Crystal	Case	Functional	Remark	net Mo GPC at 300 °C [atoms/nm²]	net Mo GPC at 400 °C [atoms/nm²]
MoI4/(CH3)2NNH2 thermal ALD process for Mo on Mo(110)	doses: 10 Pa for 2 s then 100 Pa for 10 s, with 5 s purges	a mean-field microkinetic model on optB88-vdW//rev-vdW-DF2 (worse than guessing on published processes)	this model missed its lab check; saturation is unsure, as dense layers rebuild the surface; unlimited, CVD-like growth from an endless supply of gas, with solid C favoured	1.1	39